## ZrNbTaAu2 (Cmcm)
r2SCAN+SOC results
remark: doubtful: it includes the strain energy of another functional's geometry
alloy formation enthalpy from the I4/mmm parent compounds Nb2TaAu2 and Zr2TaAu2: -6.733 meV atom⁻¹